With PBEsol on HSE06 geometries, we obtain for a nearest-neighbor Ge_{La}–V_{O} pair in hexagonal La2O3 (P-3m1, #164) (charge 0, spin 1/2, on the O site with 4 La at a mean 2.39 Å, about Cs symmetry, nucleus: La with 6 O at 2.36 to 2.56 Å, 3.97 Å from the atom with the most spin, mean of 2 alike) (remark: this charge is never the stable one; the isotropic part lacks core polarization) an isotropic ¹³⁹La hyperfine coupling a of 40.9 MHz and an axial ¹³⁹La hyperfine coupling b (A∥ = a + 2b) of 5.65 MHz.